DFT results

formula  space group  method  result
InPt12Mg3  P4/mmm  DFT-r2SCAN  Bader partial charge averaged over Mg sites 1.66 e; Bader partial charge averaged over Pt sites -0.51 e; Bader partial charge averaged over In sites 1.14 e
Ir7Ni2La3  R-3m  DFT-r2SCAN  Bader partial charge averaged over La sites 1.55 e; Bader partial charge averaged over Ni sites 0.07 e; Bader partial charge averaged over Ir sites -0.69 e